Simulation summary

crystal	space group	case	functional	remark	result
non-crystalline Ga-Zn oxide of metal composition Ga:Zn = 2:1	-	O atom (bonded to 2 Ga and 2 Zn; 2.21 Å from the defect) at an O vacancy (charge +2; the missing O was bonded to 2 Ga and 2 Zn; nearest metals Ga at 2.1 Å, Ga at 2.3 Å, Zn at 2.4 Å, Zn at 2.7 Å and Ga at 3.6 Å)	HSE06 on r²SCAN geometries	such values missed their lab check; a learned potential made the glass	¹⁷O QCC (C_Q) -3.84 MHz
added Zr atom in a-SiN:H (H content 20 at.%)	-	EF at midgap	DD-PBE0 on r²SCAN geometries	not checked against measurements; the glass is a bond-switching model; no lower charge was tried; the guest binds to a flaw of the glass in some cells	charge state with the lowest formation energy 0.00 e
β-Si₃N₄(0001) with NH₂ and NH coverages of 6.0 and 6.0 nm⁻²	-	etch step (*N)SiF3 + SF4(g) → *N(SF3) + SiF4(g) (SF4 breaking the last Si-N back bond; once the site has reacted with 2 HF; the site also has a dative bond), cell area 1.50 nm²	HSE06-D3(BJ)//r²SCAN+rVV10 with a ωB97M-V cluster correction	r2SCAN+rVV10 missed its lab check on barriers; a higher saddle may lie on the way; other bonds change too; the reference surface relaxed to a lower form; the saddle covers only a later part of the step; the saddle covers only part of the step	energy barrier for the reverse reaction, starting from an intermediate 1.25 eV
substitutional zinc on an molybdenum site in a-Mo₂C	-	arithmetic mean over sites	PBEsol on r²SCAN geometries	not checked against measurements; a learned potential made the glass; some hops end in hardly any well; only 2 sites gave a value; sites were chosen for an easy hop of the host's atom	jump barrier into an adjacent molybdenum vacancy 0.30 eV; ΔEa vs Mo self-diffusion, vacancy hop (barrier difference − binding) -1.23 eV
gas-phase abstraction Rh(EtCp)(chd) + Br → Rh(cyclo[C(CHCH3)CHCHCHCH])(chd) + HBr	-	chd: 1,3-cyclohexadiene	transition-state theory with Eckart tunneling on PBE0-D3(BJ)//ωB97X-D3(BJ)	not checked against measurements; overstated, as the saddle lies below the reactants	log10(k∞/cm³ molecule⁻¹ s⁻¹) at 100 °C -9.6; log10(k∞/cm³ molecule⁻¹ s⁻¹) at 200 °C -9.5; log10(k∞/cm³ molecule⁻¹ s⁻¹) at 300 °C -9.5; log10(k∞/cm³ molecule⁻¹ s⁻¹) at 400 °C -9.6
O diffusion along the Σ5 (210)[001] symmetric tilt grain boundary in fcc Ag	-	-	PBEsol	the same calculation in r2SCAN missed its lab check	interstitial O migration energy along [001] 0.25 eV; interstitial O migration energy along [12̄0] 0.33 eV
non-crystalline In-Zn oxide of metal composition In:Zn = 1:1	-	O atom (bonded to 2 In and 2 Zn; 3.87 Å from the defect) at an O vacancy with one H 3.4 Å away (charge -1; as H on metal; the missing O was bonded to 3 In and 1 Zn; the metals nearest to the vacant site are Zn at 1.6 Å, In at 1.9 Å, In at 1.9 Å, In at 2.8 Å and In at 3.4 Å)	r2SCAN	not checked against measurements; a learned potential made the glass; it may ionize in a larger cell; metals trap two of the electrons, and in HSE06 such forms are almost never as stable as charge +1; without the cell's charged background, about 0.2 eV higher per unit of positive charge; with the core hole its sign may differ	ΔEB(O 1s, initial state) with respect to the pristine-film O average 0.20 eV; O 1s binding energy shift in the initial-state approximation, relative to the same atom without the defect -0.03 eV
HfF₄ (100) surface	-	ligand transfer F* + SiI4 → I* + SiFI3, which hands I to a top Hf atom (originally bonded to 6 F), 1.52 nm² supercell	transition-state theory on rev-vdW-DF2//r²SCAN+rVV10	r2SCAN+rVV10 missed its lab check on barriers	log10 of the rate per empty site in s⁻¹ for gas-phase reactant at 1 Torr crossing the barrier at 150 °C -7.8; log10 of the rate per empty site in s⁻¹ for gas-phase reactant at 1 Torr crossing the barrier at 250 °C -6.5; log10 of the rate per empty site in s⁻¹ for gas-phase reactant at 1 Torr crossing the barrier at 350 °C -5.6; log10 of the first-order rate constant in s⁻¹ for reaction of the adsorbed reactant at 150 °C 0.2; log10 of the first-order rate constant in s⁻¹ for reaction of the adsorbed reactant at 250 °C 2.4; log10 of the first-order rate constant in s⁻¹ for reaction of the adsorbed reactant at 350 °C 3.9
the reaction SiH3Cl* → SiH3* + Cl* on Si-terminated NbSi2(10-12) precovered with 9.1 Cl per nm²	-	1.53 nm² cell	rev-vdW-DF2	this method missed its lab check on clean surfaces' barriers; the surface itself rearranges; the layer rearranges into a lower form than its reference; an adsorbed state may be short-lived; the layer has a lower arrangement that the search missed; the barrier may be too high, as the path starts above the reactants' lowest state; counts from the reactant's rearranged layer; the top may be too high, as its layer is in a higher form than the reactant's; the search may have missed a lower arrangement of the layer; may include a further rebuilding of the surface	barrier height from the adsorbed reactant to the transition state 2.46 eV
ordered Ga₀.₈₇₅Al₀.₁₂₅As	F4̄3m, no. 216	Sn_As, ordered-alloy host, Wyckoff position 16e, coordinated by 4 Ga atoms (mean bond length 2.46 Å), elemental reservoirs	HSE06	not checked against measurements	ΔHf (EF = E_VBM + Eg/2) 1.85 eV; most stable charge state with the Fermi level at midgap -1 e; defect formation energy at the valence band maximum (q = 0) 2.17 eV; defect formation energy at the valence band maximum (q = -1) 2.59 eV
AuAl2	Fm-3m	Ca on Al's site, rich limits set by the pure elements or spontaneous vacancies, ignoring other compounds	optB86b-vdW on r²SCAN geometries	not checked against measurements; may not be converged with the cell's size	heat of solution of bulk calcium at the Au-rich limit -0.07 eV; heat of solution of bulk calcium at the Al-rich limit 0.59 eV
bare (010) β-Ga₂O₃	-	O atom (in ClMoO2; bonded to Mo) of reacted MoO2Cl2 (split into ClMoO2 (on Ga and O) and Cl (on Ga)), coverage = 0.73/nm2	r²SCAN ΔSCF on r²SCAN+rVV10 geometries	not checked against measurements; the surface is metastable, as it has a lower form; other products may be lower	O 1s BE shift, initial-state part (reference: O bonded to Mo in gas-phase MoO₂Cl₂) -0.13 eV
monoclinic ZrO₂	P2₁/c, no. 14	Ca_Zr-Cl_O associate, charge -2, spin 1/2, on the O site with 3 Zr at a mean 2.09 Å, about C1 symmetry, nucleus: Ca with 6 O at 2.21 to 2.45 Å and 1 Cl at 2.66 Å, part of the defect, 3.63 Å from the atom with the most spin	PBEsol on HSE06 geometries	the isotropic part lacks core polarization	a_iso for calcium-43 0.16 MHz; anisotropic ⁴³Ca hyperfine constant b (A∥ = a + 2b) 0.05 MHz
MgO	-	Al_Mg-B_Mg associate, charge +2, Cs symmetry, local vibrational mode: the 3rd highest of 4, mostly of atoms other than the defect's B and Al	RPBE at r²SCAN's lattice	its lab check passed, but had no case like this	harmonic frequency calculated in the 78-atom host supercell with one k-point 840 cm-1
zinc-blende ZnS	F-43m	Ge on Zn's site, net spin 0 μB at charge +2 and 1 μB at charge +1	DD-r²SCAN	such values missed their lab check	lattice relaxation energy in charge state +2, starting from the relaxed structure of charge state +1 0.85 eV; HR factor, q = +2, starting at the q = +1 geometry 23; ħΩ (charge +2, +2/+1 configuration coordinate) 36 meV; lattice relaxation energy in charge state +1, starting from the relaxed structure of charge state +2 0.87 eV; HR factor, q = +1, starting at the q = +2 geometry 27; ħΩ (charge +1, +2/+1 configuration coordinate) 32 meV
delafossite CoPtO₂	-	-	PBEsol	not checked against measurements	squared Drude plasma frequency (ħω_p)² along a 32.0 eV²; squared Drude plasma frequency (ħω_p)² along c 0.0147 eV²
oxidative reaction between the HO₂⁻ ion and the Ge–H bond of Ge(GeH₃)(SiH₃)₂–H (model cluster for SiGe) in aqueous medium	-	+3 explicit H2O, 1 M etchant, 1-step oxidation	ωB97M-V/SMD//B3LYP-D4	this method missed its lab check; probably too high, as this functional overestimates saddles with a long O-O bond; ωB97M-V's barriers for Ge and SiGe are far above those from measured etch rates	gas-phase electronic component of the free-energy barrier at 25 °C 64.3 kJ mol⁻¹; continuum solvation contribution to the Gibbs energy of activation at 25 °C 19.9 kJ mol⁻¹; ZPE contribution to ΔG‡ at 25 °C -3.9 kJ mol⁻¹; thermal enthalpy contribution to ΔG‡ at 25 °C 2.8 kJ mol⁻¹; entropic barrier −TΔS‡ at 25 °C 47.1 kJ mol⁻¹
Ti diffusing along the Σ11 (113)[11̄0] STGB of fcc Al	-	-	r2SCAN	this method missed its lab check; may depend on the cell's width	activation energy difference relative to bulk diffusion, along the easiest direction -0.59 eV; difference between grain-boundary and bulk activation energies plus segregation energy (lowest-barrier direction) -0.68 eV
RuCl₂(CO)₃* → RuCl(CO)₃* + Cl* on Ru(0001) with 3.9 × 10¹⁴ Cl atoms/cm² present beforehand	-	supercell area of 1.02 nm²	r²SCAN+rVV10//rev-vdW-DF2	the same calculation in rev-vdW-DF2 missed its lab check on clean surfaces' barriers	ΔEa,app (covered − clean), with gas-phase reference states 1.09 eV
CH₃NCCH₂* → CH₂CNCH₂* + H* step on a η2-CuAl(001) slab with Al/Cu termination, Miller indices referred to axes b < c < a	-	-	optB88-vdW//rev-vdW-DF2	not checked against measurements	ΔE_rxn (species adsorbed separately) 0.55 eV
the reaction AlH3(N(CH3)3)* → AlH2(N(CH3)3)* + H* on Mo(110) precovered with 8.0 Cl per nm²	-	1.12 nm² cell	r²SCAN+rVV10//rev-vdW-DF2	the same calculation in rev-vdW-DF2 missed its lab check on clean surfaces' barriers; the layer rearranges into a higher form than its reference, and a lower one may exist; it may split as it lands; the barrier may be too high, as the path starts above the reactants' lowest state; the saddle has no imaginary mode on a rigid slab	barrier height from the adsorbed reactant to the transition state 0.40 eV
cubic diamond (C)	-	Mg_C-N_C associate, charge 0, spin 1/2, about Cs symmetry, nucleus: C with 3 C at 1.48 to 1.49 Å and 1 Mg at 1.84 Å, 3.0 Å from the atom with the most spin, mean of 2 alike	HSE06	-	¹³C isotropic hyperfine parameter a_iso 15.3 MHz; b(¹³C) (where A∥ = a + 2b) 9.86 MHz; site spin magnetisation (Voronoi-cell integration) 0.077 electrons; site-projected net spin of s character (PAW sphere) 0.004 electrons; net p-electron spin within the atom's projector augmented-wave sphere 0.051 electrons
alpha-quartz SiO2	P3221	Ga on Si's site next to interstitial Li, charge 0	r2SCAN	-	mean Bader charge per atom for 2 O atoms lying 1.3 Å from the defect center -1.52 e; QTAIM charge of a single O atom 2.7 Å away from the defect centre -1.48 e; mean Bader charge per atom for 2 Si atoms lying 2.8 Å from the defect center 3.25 e; QTAIM charge of a single O atom 2.8 Å away from the defect centre -1.48 e; mean Bader charge per atom for 2 O atoms lying 3.1 Å from the defect center -1.64 e; mean Bader charge per atom for 2 O atoms lying 3.6 Å from the defect center -1.64 e
dimerized Si(100)-(2×1) with one terminal Si-H bond per dimer atom	-	etch step (*Si)2(*SiH)Si• + CH3Cl(g) → (*Si)2(*SiH)SiCl + CH3(g) (the dangling bond taking Cl from CH3Cl), cell area 1.18 nm²	r²SCAN+rVV10	-	outward dipole moment of the cell at the TS relative to the unreacted surface 0.21 e Å; partial atomic charge (Hirshfeld) of the reacting Si in the transition structure 0.05 e; partial atomic charge (Hirshfeld) of the reacting C in the transition structure -0.08 e; partial atomic charge (Hirshfeld) of the reacting Cl in the transition structure -0.07 e; Δμ⊥ per cell (outward positive, post-step minus pre-step surface, any gas product gone) -0.12 e Å
substitutional Lu on the W site in freestanding 2H-WSe₂ monolayer	-	-	r²SCAN+rVV10	not checked against measurements	E_f(q = 0), μ_Lu = μ(hcp Lu), μ_W = μ(bcc W) -0.42 eV
SiO2 on Si(001) (model 3)	-	Si atom (bonded to 2 O at 1.65 Å, 1 B at 1.98 Å and 1 Si at 2.41 Å; bonded to the added B; 0.5 Å into the amorphous SiO2 from the interface) at a Si dangling bond (backed by three Si, a centre of the Pb family) with B in place of the Si (charge 0; 1.2 Å into the Si from the interface) in a stack	PBEsol ΔSCF on HSE06 geometries	atoms' shifts narrowly missed their lab check; one small model of the interface; the frozen core made Si's shifts 12% too large in test molecules	ΔEB(Si 2p) relative to the same atom in the defect-free system -0.14 eV; initial-state Si 2p binding energy shift relative to the same atom in the defect-free structure -0.08 eV; contribution of final-state screening to the silicon 2p XPS shift compared with the same atom without the defect -0.06 eV
gaseous Mg(SiMe3)	-	name: (trimethylsilyl)magnesium	ωB97M-V//ωB97X-D3(BJ)	not checked against measurements	adiabatic electron affinity (AEA) 0.96 eV
ZrSiO4	I41/amd	P on Si's site next to a vacancy of Si, in its lowest form at each charge	r2SCAN	not checked against measurements	relaxation volume in charge state -3 with the Fermi level at the valence band maximum 10.7 Å3; Ω_rel for q = -3 with EF at the conduction-band minimum -2.5 Å3; strain derivative of the defect formation energy, dE_f/dε, for biaxial tension in the (001) plane, q = -3, EF at the VBM -150 meV/%; minimum ∂E_form/∂ε over orientations, uniaxial tension along [100] with lateral relaxation, charge state -3, Fermi level at Ev -73 meV/%; max ∂E_form/∂ε for [100] uniaxial stress, tension positive, maximum taken over orientations, charge state q = -3, εF = VBM -70 meV/%
amorphous indium gallium zinc oxide with an atomic ratio of In:Ga:Zn = 4:1:1	-	Ga atom (bonded to 5 O; 3.79 Å from the defect) at an O vacancy with one H 3.5 Å away (charge -1; as H on metal; the missing O was bonded to 2 In and 1 Ga; the metals nearest to the vacant site are In at 1.7 Å, In at 1.8 Å, In at 2.1 Å, In at 3.0 Å and In at 3.6 Å)	r2SCAN	such values missed their lab check; a learned potential made the glass; it may ionize in a larger cell; metals trap two of the electrons, and in HSE06 such forms are almost never as stable as charge +1	⁷¹Ga quadrupolar coupling constant C_Q -6.5 MHz; EFG tensor asymmetry 0.59
Ca-substituted wurtzite ZnS (4.17% cation-site substitution)	-	fully relaxed Zn₄₆Ca₂S₄₈ supercell, one special quasi-random structure	PBEsol	not checked against measurements	electromechanical coupling factor kt² 0.7 %
interstitial H defect in the near-interface region of an amorphous SiO₂/monolayer MoS₂ stack	-	7.7 Å from interface 2 in a-SiO₂, bonded to 1 O for q = +1 and to 1 Si for q = -1	HSE06+D3(BJ)	one site in one model; one charge is only metastable; this method missed its lab check	energy separation from the monolayer MoS₂ VBM up to the (+1/0) transition level 2.70 eV; E_CBM(monolayer MoS₂) − ε(+1/0) -0.58 eV; E(+1/0) − EV, with EV of amorphous SiO₂ 5.44 eV; trap level (+1/0) below EC of a-SiO₂ 2.04 eV
monoclinic Hf₀.₅Zr₀.₅O₂, space group P21/c, anion-doped with nitrogen (3.12% of anion sites) and containing 1.56% compensating oxygen vacancies	-	epitaxial constraint: polar phase (111), biaxial strain 0%, orientation of lowest energy for this phase, 1 SQS, Hf₁₆Zr₁₆O₆₁N₂	r²SCAN+rVV10	the monoclinic phase is strongly distorted	effective number of nearest neighbors of N 3.7; d_mean(N), bond length 2.137 Å